Relaxed structures from a DFT study of these cases:
- P on Si's site with added H near the interface of nitrided SiO2 on the polar faces of 4H-SiC
- P on Si's site near the interface of nitrided SiO2 on the polar faces of 4H-SiC

They can include metastable forms and reference structures, such as a clean host or a free molecule. Learned potentials proposed many of the starting structures, and made any amorphous part.

A periodic cell (C83H4N13O62PSi121), relaxed in r2SCAN:
284
Lattice="11.0972 0 0 -0.4268 11.089 0 -0.4669 -0.38 26.8402" pbc="T T T"
C 7.987 0.696 0.535
C 2.024 2.054 0.714
C 3.28 7.281 0.696
C 0.205 7.944 0.687
C 10.127 2.933 0.798
C 6.336 6.512 0.754
N 5.001 1.375 0.921
C 1.213 5.054 0.869
N 8.371 8.782 0.885
N 5.401 9.563 0.865
N 2.445 10.246 0.943
N 10.541 10.966 0.898
N 7.09 3.606 0.97
N 4.188 4.281 0.973
N 9.247 5.82 1.006
Si 7.1 10.004 1.25
Si 9.726 1.13 1.307
Si 6.679 1.899 1.343
Si 5.022 7.849 1.278
Si 1.989 8.547 1.331
Si 10.042 9.285 1.294
Si 1.573 0.321 1.361
Si 3.753 2.585 1.361
Si 0.761 3.327 1.426
Si 8.773 4.131 1.428
Si 5.837 4.774 1.435
Si 2.94 5.511 1.431
Si 8.045 7.072 1.401
Si 4.134 10.755 1.359
Si -0.162 6.246 1.467
C 9.678 1.131 3.213
C 6.705 1.854 3.237
C 4.987 7.771 3.197
C 1.986 8.495 3.229
C 10.12 9.237 3.209
C 7.123 10.027 3.182
C 4.136 10.732 3.248
C 1.572 0.377 3.251
C 3.707 2.59 3.258
C 0.74 3.332 3.294
C 8.826 4.086 3.297
C 5.849 4.826 3.301
C 2.877 5.561 3.298
C -0.125 6.285 3.318
C 7.974 7.055 3.277
Si 8.831 10.485 3.843
Si 6.27 0.139 3.874
Si 3.281 0.868 3.89
Si 0.293 1.603 3.884
Si 8.4 2.351 3.886
Si 5.42 3.087 3.896
Si 2.448 3.827 3.915
Si 10.541 4.559 3.921
Si 7.55 5.326 3.919
Si 4.577 6.061 3.905
Si 1.585 6.785 3.908
Si 9.684 7.536 3.903
Si 6.692 8.296 3.857
Si 3.704 9.005 3.861
Si 0.715 9.737 3.872
C 6.267 0.139 5.777
C 3.282 0.875 5.785
C 0.292 1.608 5.777
C 8.402 2.352 5.781
C 5.423 3.093 5.786
C 2.439 3.835 5.8
C 10.54 4.569 5.802
C 7.548 5.323 5.8
C 4.571 6.064 5.794
C 1.58 6.792 5.799
C 9.68 7.536 5.79
C 6.686 8.282 5.768
C 3.703 9.005 5.771
C 0.719 9.737 5.771
C 8.828 10.48 5.751
Si 1.574 0.372 6.394
Si 9.68 1.112 6.388
Si 6.697 1.86 6.413
Si 3.719 2.601 6.411
Si 0.727 3.337 6.408
Si 8.824 4.085 6.405
Si 5.842 4.823 6.418
Si 2.867 5.565 6.418
Si -0.136 6.305 6.409
Si 7.97 7.048 6.411
Si 4.984 7.785 6.416
Si 2 8.515 6.417
Si 10.109 9.258 6.405
Si 7.118 10 6.398
Si 4.133 10.731 6.408
C 1.575 0.37 8.276
C 9.677 1.11 8.268
C 6.694 1.865 8.306
C 3.722 2.608 8.293
C 0.725 3.342 8.291
C 8.817 4.092 8.28
C 5.835 4.822 8.308
C 2.866 5.569 8.302
C -0.141 6.312 8.288
C 7.971 7.045 8.303
C 4.979 7.781 8.312
C 1.996 8.518 8.316
C 10.11 9.262 8.301
C 7.114 9.999 8.292
C 4.128 10.732 8.308
Si -0.129 -0.098 8.921
Si 7.975 0.633 8.93
Si 4.985 1.37 8.943
Si 2.022 2.086 8.887
Si 10.083 2.842 8.868
Si 7.12 3.596 8.935
Si 1.152 5.1 8.897
Si 9.26 5.809 8.932
Si 6.262 6.547 8.936
Si 0.288 8.025 8.948
Si 8.395 8.774 8.923
Si 5.408 9.502 8.942
Si 4.132 4.333 8.954
Si 3.27 7.29 8.964
Si 2.42 10.24 8.95
C 10.074 2.841 10.72
C -0.126 -0.089 10.822
C 7.975 0.639 10.829
C 4.977 1.371 10.845
C 2.028 2.079 10.75
C 7.126 3.603 10.832
C 1.152 5.113 10.763
C 9.266 5.808 10.839
C 6.263 6.545 10.826
C 8.391 8.78 10.811
C 5.399 9.493 10.842
C 4.129 4.339 10.868
C 3.253 7.292 10.884
C 0.277 8.025 10.862
C 2.412 10.242 10.867
Si 0.717 3.342 11.166
Si 9.695 1.148 11.439
Si 6.688 1.879 11.446
Si 8.854 4.07 11.444
Si 7.975 7.051 11.428
Si 10.095 9.281 11.423
Si 7.106 10.004 11.449
Si 1.572 0.403 11.479
Si 3.686 2.607 11.472
Si 5.853 4.828 11.481
Si 2.826 5.557 11.509
Si -0.126 6.287 11.505
Si 4.977 7.755 11.478
Si 1.964 8.531 11.525
Si 4.127 10.728 11.477
C 0.719 3.334 12.893
C 9.71 1.176 13.343
C 6.671 1.89 13.315
C 7.987 7.067 13.29
C 10.104 9.321 13.303
C 7.101 10.011 13.334
C 3.657 2.611 13.386
C 8.89 4.058 13.364
C 5.891 4.836 13.397
C 4.959 7.717 13.368
C 4.124 10.71 13.383
C 1.555 0.399 13.468
C 2.801 5.543 13.45
C -0.127 6.275 13.479
C 1.907 8.588 13.478
Si 0.33 1.847 13.923
Si 8.391 2.366 13.939
Si 2.19 3.757 13.913
Si -0.387 4.397 13.921
Si 7.654 5.341 13.932
Si 6.25 0.165 13.954
Si 3.313 0.878 14.029
Si 5.406 3.132 13.997
Si 9.662 7.597 13.955
Si 6.681 8.265 13.958
Si 3.714 8.974 13.985
Si 8.791 10.561 13.957
Si 4.542 5.973 14.056
P 0.568 9.836 14.092
Si 1.559 6.801 14.153
C 0.71 3.308 15.217
H 6.681 8.245 15.437
O 7.959 5.466 15.545
O 8.372 2.197 15.579
O 3.852 8.685 15.593
N 0.175 9.94 15.611
O 8.482 10.731 15.578
N 6.283 0.418 15.693
O 3.622 0.967 15.653
O 4.539 5.683 15.7
N 9.458 7.822 15.653
N 5.361 3.112 15.755
N 1.709 6.886 15.916
Si 7.897 0.761 16.211
Si 5.053 1.472 16.297
H 0.693 3.289 16.306
Si 8.97 6.377 16.428
Si 2.623 8.273 16.577
Si 10.378 8.942 16.63
Si 4.995 4.501 16.745
O 10.382 5.581 16.709
H 1.926 9.52 16.741
Si 0.607 6.429 17.195
O 0.13 7.926 17.637
O 6.097 5.197 17.725
O 7.899 0.872 17.789
O 3.906 3.906 17.838
O 8.208 6.793 17.759
O 4.973 1.521 17.916
O 9.561 9.65 17.865
O 3.087 7.883 18.078
Si 6.867 6.363 18.539
O 1.102 5.761 18.608
O 0.399 0.461 18.731
O 5.97 7.697 18.743
Si 4.017 2.556 18.751
O 2.583 1.841 18.905
O 2.201 10.219 19.182
Si 10.004 10.419 19.211
Si 7.666 0.433 19.317
Si 2.663 8.682 19.435
O 6.121 10.341 19.42
Si 1.845 0.53 19.453
O 9.098 -0.062 19.843
Si 5.633 8.838 19.844
O 7.44 5.803 19.935
O 7.401 1.794 20.148
Si 0.681 6.392 20.069
O 4.608 2.811 20.224
O 10.136 6.276 20.153
O 1.505 7.81 20.176
O 4.062 8.811 20.239
O -0.405 9.722 20.553
Si 8.8 5.563 20.777
O 8.931 3.938 20.92
O 1.571 0.659 21.061
O 6.411 8.4 21.186
Si 7.914 2.749 21.365
O 1.171 5.604 21.405
Si 5.119 2.619 21.743
Si 0.237 10.6 21.785
O 6.529 3.404 21.925
O 5.438 1.077 22.147
O 8.555 6.209 22.229
O 7.67 10.427 22.18
O 8.646 1.865 22.513
Si 6.69 9.208 22.542
O 10.588 0.13 22.696
O 3.966 3.111 22.75
O 1.228 9.835 22.823
Si 9.032 0.365 22.99
Si 1.282 5.758 23.007
O 5.343 9.8 23.2
O 2.34 6.898 23.445
Si 5.288 0.214 23.507
Si 7.727 6.632 23.526
O 1.816 4.355 23.577
O 7.373 8.199 23.564
O 6.386 5.735 23.659
O -0.111 6.12 23.733
O 3.725 0.172 23.842
Si 3.181 3.65 24.044
Si 2.027 10.325 24.152
O 8.692 0.044 24.564
O 4.575 7.316 24.705
O 6.162 0.829 24.752
O 4.201 4.672 24.774
Si 5.289 5.863 24.827
O 8.626 6.483 24.84
Si 2.977 7.504 24.794
O 2.554 9.035 24.95
O 1.513 0.119 25.118
O 2.659 2.513 25.072
Si 10.128 6.034 25.103
O -0.055 2.139 25.207
O 8.262 2.375 25.351
Si 7.621 0.858 25.493
O 10.008 4.452 25.469
Si 1.425 1.638 25.676
Si 9.736 2.898 25.82
O 2.518 6.676 26.122
O -0.289 7.14 26.118
O 6.125 5.857 26.205
H 0.794 4.679 26.619

A periodic cell (C83H4N13O62PSi121), relaxed in r2SCAN:
284
Lattice="11.0972 0 0 -0.4268 11.089 0 -0.4669 -0.38 26.8402" pbc="T T T"
C 7.987 0.702 0.545
C 2.028 2.059 0.716
C 3.288 7.288 0.695
C 0.21 7.949 0.688
C 10.131 2.94 0.798
C 6.342 6.516 0.757
N 5.007 1.378 0.925
C 1.217 5.059 0.865
N 8.377 8.787 0.888
N 5.408 9.567 0.867
N 2.452 10.251 0.943
N 10.546 10.972 0.899
N 7.097 3.609 0.972
N 4.195 4.285 0.974
N 9.252 5.825 1.007
Si 9.731 1.136 1.31
Si 5.029 7.854 1.282
Si 1.996 8.552 1.333
Si 10.048 9.29 1.298
Si 7.106 10.008 1.256
Si 1.579 0.325 1.363
Si 6.683 1.903 1.353
Si 3.76 2.589 1.363
Si 0.766 3.333 1.427
Si 8.778 4.137 1.433
Si 5.844 4.777 1.438
Si 2.946 5.515 1.428
Si 8.051 7.077 1.405
Si 4.141 10.759 1.363
Si -0.156 6.251 1.467
C 9.686 1.135 3.214
C 6.713 1.857 3.244
C 4.996 7.774 3.199
C 1.996 8.498 3.23
C 10.128 9.24 3.211
C 7.132 10.03 3.186
C 1.581 0.379 3.251
C 3.716 2.592 3.26
C 0.748 3.335 3.293
C 8.834 4.089 3.299
C 5.859 4.829 3.303
C 2.885 5.565 3.295
C -0.116 6.288 3.318
C 7.982 7.058 3.279
C 4.145 10.734 3.251
Si 8.84 10.488 3.846
Si 6.28 0.141 3.88
Si 3.291 0.87 3.893
Si 0.303 1.605 3.885
Si 8.41 2.354 3.89
Si 5.429 3.09 3.9
Si 2.457 3.83 3.913
Si 10.55 4.562 3.923
Si 7.56 5.33 3.923
Si 4.586 6.064 3.906
Si 1.594 6.787 3.908
Si 9.693 7.539 3.905
Si 6.702 8.299 3.861
Si 3.713 9.007 3.865
Si 0.725 9.739 3.874
C 6.281 0.138 5.783
C 3.295 0.874 5.787
C 0.304 1.608 5.777
C 8.415 2.352 5.783
C 5.437 3.094 5.788
C 2.452 3.835 5.797
C 10.552 4.571 5.801
C 7.561 5.327 5.804
C 4.585 6.065 5.794
C 1.592 6.792 5.798
C 9.692 7.538 5.791
C 6.699 8.284 5.771
C 3.715 9.005 5.774
C 0.731 9.737 5.772
C 8.84 10.481 5.753
Si 1.586 0.371 6.397
Si 9.693 1.111 6.391
Si 6.71 1.86 6.416
Si 3.733 2.601 6.41
Si 0.739 3.337 6.406
Si 8.837 4.086 6.406
Si 5.856 4.825 6.421
Si 2.881 5.565 6.415
Si -0.124 6.306 6.409
Si 7.984 7.053 6.419
Si 4.999 7.785 6.418
Si 2.012 8.514 6.421
Si 10.121 9.258 6.408
Si 7.134 9.999 6.407
Si 4.146 10.73 6.413
C 1.589 0.367 8.278
C 9.693 1.107 8.271
C 6.71 1.864 8.307
C 3.739 2.605 8.288
C 0.74 3.341 8.287
C 8.832 4.091 8.279
C 5.853 4.824 8.31
C 2.884 5.565 8.294
C -0.128 6.312 8.287
C 7.988 7.05 8.315
C 4.999 7.78 8.311
C 2.011 8.514 8.321
C 10.125 9.261 8.301
C 7.135 9.995 8.305
C 4.146 10.728 8.312
Si -0.116 -0.105 8.928
Si 7.991 0.631 8.935
Si 5.001 1.367 8.942
Si 2.039 2.085 8.882
Si 10.098 2.84 8.865
Si 7.136 3.594 8.936
Si 4.149 4.329 8.948
Si 1.169 5.1 8.889
Si 9.273 5.807 8.933
Si 6.28 6.55 8.946
Si 8.424 8.777 8.95
Si 3.295 7.283 8.957
Si 0.296 8.026 8.951
Si 5.428 9.497 8.95
Si 2.436 10.238 8.954
C 2.049 2.079 10.742
C 10.091 2.839 10.716
C -0.112 -0.095 10.828
C 7.992 0.636 10.833
C 4.995 1.366 10.839
C 7.142 3.599 10.831
C 1.171 5.114 10.75
C 9.278 5.803 10.836
C 6.286 6.549 10.841
C 4.151 4.33 10.858
C 3.288 7.276 10.868
C 0.286 8.021 10.861
C 8.437 8.786 10.853
C 5.426 9.487 10.853
C 2.425 10.235 10.87
Si 0.736 3.343 11.149
Si 9.711 1.146 11.436
Si 6.703 1.874 11.446
Si 8.869 4.067 11.44
Si 8.002 7.053 11.445
Si 1.576 0.408 11.473
Si 3.708 2.6 11.47
Si 5.87 4.825 11.479
Si 2.851 5.545 11.492
Si -0.116 6.28 11.491
Si 4.998 7.755 11.498
Si 1.986 8.498 11.482
Si 10.151 9.292 11.512
Si 7.135 10.002 11.467
Si 4.148 10.724 11.475
C 0.738 3.345 12.873
C 9.724 1.178 13.336
C 6.687 1.885 13.315
C 8.021 7.067 13.31
C 1.558 0.458 13.425
C 3.69 2.602 13.38
C 8.903 4.053 13.361
C 5.909 4.833 13.391
C 2.832 5.508 13.432
C -0.126 6.25 13.449
C 4.987 7.721 13.413
C 1.969 8.473 13.372
C 10.222 9.337 13.449
C 7.145 10.011 13.357
C 4.154 10.701 13.369
Si 0.34 1.856 13.879
Si 8.406 2.361 13.932
Si 2.219 3.733 13.895
Si -0.375 4.386 13.904
Si 7.664 5.334 13.925
Si 6.274 0.159 13.955
Si 3.326 0.861 14.028
Si 5.425 3.129 13.993
Si 9.708 7.599 13.973
Si 6.716 8.266 13.978
Si 3.701 8.967 13.966
Si 8.855 10.554 13.968
Si 4.563 5.968 14.059
Si 1.558 6.711 14.093
P 0.966 9.824 14.184
H 2.237 10.264 14.784
C 0.733 3.294 15.194
O 7.916 5.434 15.548
H 6.716 8.256 15.46
O 8.398 2.195 15.573
O 3.543 8.748 15.59
O 8.581 10.747 15.603
N 6.315 0.412 15.701
O 3.65 1.014 15.652
O 4.556 5.683 15.701
N 9.478 7.745 15.684
N 5.4 3.115 15.756
N 0.717 9.348 15.844
N 1.607 6.735 15.881
Si 7.938 0.758 16.204
Si 5.08 1.481 16.302
H 0.715 3.259 16.284
Si 2.156 8.344 16.333
Si 8.953 6.293 16.442
Si 5.011 4.497 16.736
O 10.319 5.411 16.722
Si 10.436 8.729 16.72
Si 0.579 6.211 17.196
O 6.106 5.168 17.74
O 0.017 7.651 17.741
O 7.924 0.87 17.785
O 3.903 3.923 17.822
O 8.204 6.762 17.767
O 9.75 9.664 17.846
O 4.934 1.528 17.921
O 2.601 8.348 17.86
Si 6.855 6.349 18.544
O 1.136 5.623 18.625
Si 3.993 2.584 18.748
O 5.936 7.675 18.704
O 0.266 0.637 18.828
O 2.517 1.958 18.941
Si 9.998 10.457 19.23
Si 7.612 0.38 19.283
O 6.013 10.34 19.328
O 2.05 10.389 19.343
Si 2.459 8.826 19.382
Si 1.718 0.718 19.553
O 8.989 -0.258 19.799
Si 5.523 8.838 19.756
O 7.417 5.818 19.957
Si 0.667 6.353 20.039
O 3.935 8.78 20.028
O 7.398 1.726 20.147
O 10.126 6.21 20.127
O 1.419 7.813 20.116
O 4.601 2.808 20.221
O -0.387 9.8 20.57
Si 8.789 5.517 20.763
O 8.909 3.888 20.866
O 1.431 0.846 21.158
O 6.229 8.449 21.15
Si 7.901 2.706 21.347
O 1.176 5.625 21.4
Si 5.109 2.615 21.741
Si 0.207 10.671 21.829
O 6.529 3.384 21.904
O 5.422 1.072 22.153
O 8.569 6.129 22.233
O 7.599 10.42 22.169
O 8.633 1.837 22.506
Si 6.605 9.204 22.512
O 10.526 0.065 22.767
O 3.967 3.121 22.751
O 1.255 9.902 22.8
Si 8.969 0.331 23.005
Si 1.283 5.773 23.003
O 5.307 9.809 23.253
O 2.341 6.914 23.44
Si 5.274 0.237 23.534
Si 7.723 6.605 23.502
O 7.331 8.158 23.462
O 1.817 4.369 23.57
O 6.392 5.698 23.668
O -0.108 6.131 23.734
O 3.714 0.22 23.874
Si 3.177 3.658 24.044
Si 2.03 10.353 24.159
O 8.625 0.012 24.573
O 4.583 7.313 24.688
O 6.14 0.869 24.772
O 4.195 4.674 24.783
Si 5.291 5.857 24.83
O 8.628 6.53 24.82
Si 2.986 7.517 24.786
O 2.565 9.051 24.929
O 1.499 0.126 25.127
O 2.649 2.524 25.071
Si 10.121 6.05 25.098
O -0.055 2.156 25.208
O 8.268 2.368 25.349
Si 7.6 0.865 25.512
O 9.983 4.467 25.46
Si 1.421 1.648 25.682
Si 9.734 2.909 25.821
O 2.526 6.697 26.118
O -0.288 7.146 26.118
O 6.127 5.863 26.206
H 0.795 4.686 26.615

A periodic cell (C83H4N13O62PSi121, charge +2), relaxed in r2SCAN:
284
Lattice="11.0972 0 0 -0.4268 11.089 0 -0.4669 -0.38 26.8402" pbc="T T T"
C 7.983 0.698 0.547
C 2.024 2.055 0.714
C 3.285 7.285 0.695
C 0.208 7.944 0.687
C 10.127 2.936 0.797
C 6.341 6.511 0.756
N 5.003 1.373 0.926
C 1.213 5.054 0.865
N 8.372 8.782 0.889
N 5.403 9.562 0.868
N 2.447 10.245 0.943
N 10.541 10.967 0.899
N 7.093 3.603 0.974
N 4.191 4.28 0.975
N 9.248 5.82 1.01
Si 7.101 10.003 1.249
Si 9.727 1.131 1.304
Si 6.678 1.898 1.348
Si 5.026 7.848 1.276
Si 1.992 8.547 1.329
Si 10.044 9.284 1.29
Si 1.574 0.32 1.355
Si 3.755 2.584 1.358
Si 0.761 3.327 1.422
Si 8.774 4.131 1.427
Si 5.84 4.772 1.432
Si 2.943 5.51 1.422
Si 8.047 7.072 1.401
Si 4.137 10.753 1.357
Si -0.16 6.245 1.463
C 9.681 1.129 3.215
C 6.707 1.851 3.245
C 4.992 7.767 3.2
C 1.99 8.492 3.232
C 10.123 9.233 3.211
C 7.126 10.023 3.187
C 1.575 0.373 3.251
C 3.71 2.586 3.261
C 0.743 3.329 3.294
C 8.829 4.083 3.301
C 5.853 4.823 3.304
C 2.88 5.558 3.296
C -0.121 6.282 3.32
C 7.978 7.052 3.282
C 4.14 10.728 3.251
Si 8.835 10.481 3.838
Si 6.274 0.135 3.871
Si 3.285 0.864 3.884
Si 0.297 1.599 3.878
Si 8.404 2.348 3.883
Si 5.423 3.084 3.893
Si 2.451 3.824 3.907
Si 10.544 4.555 3.916
Si 7.554 5.323 3.916
Si 4.581 6.058 3.899
Si 1.589 6.78 3.901
Si 9.688 7.532 3.899
Si 6.697 8.292 3.853
Si 3.708 9 3.856
Si 0.719 9.733 3.866
C 6.274 0.132 5.782
C 3.288 0.867 5.788
C 0.297 1.601 5.779
C 8.409 2.345 5.785
C 5.429 3.087 5.792
C 2.445 3.828 5.8
C 10.546 4.562 5.804
C 7.554 5.318 5.806
C 4.577 6.057 5.797
C 1.585 6.783 5.801
C 9.685 7.529 5.795
C 6.692 8.276 5.773
C 3.709 8.998 5.774
C 0.724 9.73 5.773
C 8.833 10.474 5.755
Si 1.579 0.364 6.383
Si 9.686 1.104 6.381
Si 6.704 1.854 6.405
Si 3.725 2.594 6.401
Si 0.733 3.328 6.398
Si 8.83 4.077 6.397
Si 5.848 4.818 6.413
Si 2.873 5.557 6.407
Si -0.131 6.296 6.399
Si 7.975 7.044 6.408
Si 4.991 7.778 6.407
Si 2.006 8.506 6.406
Si 10.114 9.251 6.395
Si 7.127 9.992 6.394
Si 4.14 10.723 6.398
C 1.582 0.359 8.279
C 9.686 1.1 8.274
C 6.704 1.857 8.309
C 3.729 2.597 8.294
C 0.733 3.329 8.295
C 8.824 4.082 8.283
C 5.843 4.816 8.317
C 2.874 5.556 8.303
C -0.136 6.3 8.29
C 7.976 7.039 8.317
C 4.988 7.772 8.315
C 2.003 8.504 8.321
C 10.116 9.253 8.305
C 7.126 9.989 8.305
C 4.14 10.722 8.312
Si -0.122 -0.111 8.909
Si 7.983 0.624 8.923
Si 4.996 1.363 8.925
Si 2.031 2.074 8.875
Si 10.09 2.833 8.86
Si 7.128 3.588 8.927
Si 4.141 4.32 8.941
Si 1.159 5.086 8.885
Si 9.263 5.798 8.922
Si 6.267 6.541 8.938
Si 3.285 7.273 8.947
Si 0.289 8.013 8.93
Si 8.41 8.766 8.928
Si 5.42 9.488 8.934
Si 2.43 10.229 8.928
C 10.084 2.83 10.722
C -0.116 -0.105 10.834
C 7.986 0.628 10.837
C 4.992 1.364 10.839
C 2.041 2.059 10.758
C 7.133 3.595 10.836
C 1.159 5.094 10.761
C 9.266 5.796 10.839
C 8.415 8.774 10.844
C 4.14 4.32 10.873
C 6.266 6.542 10.851
C 3.272 7.267 10.88
C 0.278 8.008 10.858
C 5.417 9.477 10.853
C 2.427 10.223 10.86
Si 0.725 3.325 11.156
Si 1.582 0.377 11.444
Si 9.704 1.141 11.426
Si 6.701 1.872 11.435
Si 8.86 4.059 11.432
Si 7.984 7.04 11.433
Si 10.123 9.272 11.439
Si 4.15 10.723 11.434
Si 3.701 2.591 11.453
Si 5.861 4.818 11.477
Si 2.836 5.532 11.488
Si -0.127 6.264 11.478
Si 4.98 7.749 11.494
Si 1.976 8.496 11.454
Si 7.123 9.996 11.45
C 0.735 3.301 12.89
C 9.725 1.162 13.339
C 6.686 1.884 13.32
C 7.992 7.06 13.306
C 4.154 10.714 13.348
C 3.672 2.593 13.414
C 8.897 4.045 13.364
C 5.894 4.831 13.407
C 2.815 5.503 13.439
C 4.945 7.728 13.445
C 1.927 8.521 13.385
C 10.161 9.312 13.397
C 7.125 10.001 13.354
C 1.572 0.344 13.523
C -0.132 6.24 13.453
Si 6.282 0.167 13.948
Si 3.334 0.86 13.924
Si 0.333 1.829 13.924
Si 8.409 2.358 13.934
Si 2.193 3.734 13.917
Si -0.386 4.366 13.91
Si 7.661 5.327 13.934
Si 3.681 9.004 13.928
Si 5.429 3.125 13.994
Si 9.673 7.557 13.962
Si 6.696 8.261 13.991
P 0.701 9.714 14.043
Si 8.811 10.561 13.956
Si 4.541 5.958 14.07
Si 1.552 6.716 14.095
C 0.719 3.285 15.221
O 7.955 5.45 15.549
H 6.707 8.256 15.473
O 8.404 2.182 15.575
O 3.408 9.12 15.558
O 8.587 10.727 15.596
N 6.33 0.409 15.709
O 3.675 0.844 15.695
O 4.53 5.68 15.711
N 9.48 7.791 15.663
N 0.697 9.452 15.724
N 5.361 3.111 15.767
N 1.652 6.824 15.864
H 3.631 -0.101 15.986
Si 7.97 0.746 16.224
H 0.691 3.264 16.31
Si 2.103 8.453 16.304
Si 5.2 1.518 16.369
Si 8.977 6.329 16.444
O 10.371 5.485 16.699
Si 10.418 8.812 16.68
Si 5.007 4.525 16.767
Si 0.615 6.29 17.195
O 6.138 5.192 17.712
O 0.072 7.761 17.668
O 7.911 0.876 17.793
O 8.23 6.797 17.761
O 2.574 8.54 17.81
O 9.77 9.743 17.813
O 4.915 1.529 17.945
O 3.922 3.939 17.851
Si 6.885 6.368 18.548
O 1.165 5.704 18.608
O 5.964 7.691 18.69
O 0.303 0.67 18.822
Si 4.002 2.619 18.808
O 2.524 2.011 18.984
Si 10.029 10.497 19.232
Si 7.628 0.395 19.316
O 6.032 10.352 19.33
Si 2.47 8.896 19.385
O 2.104 10.47 19.406
Si 1.722 0.773 19.612
O 9.016 -0.239 19.793
Si 5.547 8.845 19.759
O 7.449 5.812 19.939
O 3.953 8.775 19.982
O 7.428 1.755 20.148
O 10.147 6.234 20.108
Si 0.686 6.396 20.052
O 1.426 7.864 20.073
O 4.653 2.836 20.244
O -0.352 9.824 20.55
Si 8.817 5.532 20.77
O 8.945 3.906 20.875
O 1.393 0.892 21.198
O 6.235 8.448 21.151
Si 7.94 2.723 21.366
O 1.206 5.674 21.397
Si 5.15 2.631 21.779
Si 0.21 10.675 21.849
O 6.57 3.399 21.926
O 5.454 1.082 22.157
O 8.579 6.165 22.221
O 7.577 10.442 22.15
O 8.677 1.837 22.503
Si 6.603 9.213 22.516
O 10.513 0.011 22.782
O 3.994 3.128 22.766
O 1.277 9.906 22.787
Si 8.963 0.322 23.011
Si 1.302 5.789 23.012
O 5.296 9.811 23.245
O 2.354 6.932 23.446
Si 5.277 0.242 23.537
O 1.839 4.376 23.545
Si 7.731 6.623 23.503
O 7.345 8.179 23.462
O 6.398 5.718 23.662
O -0.098 6.128 23.731
O 3.713 0.241 23.853
Si 3.188 3.668 24.053
Si 2.042 10.362 24.157
O 8.607 0 24.571
O 4.597 7.325 24.705
O 6.132 0.867 24.781
O 4.202 4.688 24.79
Si 5.302 5.867 24.832
O 8.638 6.538 24.815
Si 3 7.532 24.795
O 2.586 9.069 24.931
O 1.502 0.132 25.116
O 2.647 2.537 25.075
Si 10.127 6.049 25.095
O -0.058 2.156 25.203
O 8.266 2.361 25.345
Si 7.594 0.863 25.515
O 9.979 4.466 25.458
Si 1.42 1.652 25.676
Si 9.731 2.908 25.816
O 2.525 6.706 26.119
O -0.283 7.14 26.12
O 6.141 5.861 26.208
H 0.79 4.68 26.615
